compound  space group  system  functional  shortest Pd–As separation, defect charge +2 [Å]  Pd off-site displacement, q = +2 [Å]  shortest Pd–As separation, defect charge -2 [Å]  Pd off-site displacement, q = -2 [Å]  shortest Pd–As separation, defect charge -3 [Å]  Pd off-site displacement, q = -3 [Å]
InAl3As4  P-43m  palladium substitutional on indium (Pd(In)), ordered phase of the alloy  r2SCAN  2.46  0.05  2.47  0.01  2.45  0.01